| Compound | System | Theory | Remark | Result |
|---|---|---|---|---|
| amorphous In-Zn oxide (In:Zn = 1:2) | O atom (neighbours Zn at 2.04 Å (which has 5 O), In at 2.10 Å (5 O), In at 2.15 Å (6 O); 3.18 Å from the defect) at an O vacancy (charge +1; the missing O was bonded to 2 In and 1 Zn; nearest metals Zn at 1.7 Å, In at 2.1 Å, In at 2.1 Å, Zn at 2.9 Å and Zn at 3.2 Å) | r²SCAN | not checked against measurements; a learned potential made the glass; this form is never the stable one in HSE06 | isotropic ¹⁷O hyperfine coupling -28.0 MHz; principal ¹⁷O hyperfine value (smallest in size) -14.7 MHz; principal ¹⁷O hyperfine value (middle in size) -15.0 MHz; principal ¹⁷O hyperfine value (largest in size) -54.2 MHz |
| amorphous InGaZnO4 quenched at 270 K/ps | In atom (with a share of the trapped electrons; neighbours O at 2.07, 2.07 and 2.14 Å; nearest metal In at 2.66 Å; 2.84 Å from the defect) at an O vacancy holding one H (charge -1; as H on metal; the missing O was bonded to 1 In, 1 Ga and 1 Zn; nearest metals Zn at 1.5 Å, Ga at 2.0 Å, In at 2.8 Å, In at 3.2 Å and Ga at 3.3 Å) | HSE06 on r2SCAN geometries | such values missed their lab check, which had only other elements; a learned potential made the glass; it may ionize in a larger cell; metals trap two of the electrons, and in HSE06 such forms are almost never as stable as charge +1 | quadrupole coupling C_Q of ¹¹⁵In 282 MHz; field-gradient asymmetry η 0.40 |